Computed values

Crystal  System  Method  Remark  ²⁷Al Fermi contact coupling A_iso [MHz]  Axial part b of the aluminum-27 hyperfine interaction (A∥ = A_iso + 2b) [MHz]
AlN  Li_{Al}-V_{N} associate, charge +2, spin 1/2, about Cs symmetry, nucleus: Al with 4 N at 1.86 to 1.90 Å, 1.9 Å from the atom with the most spin, mean of 2 alike  HSE  the isotropic part lacks core polarization  -26.2  1.04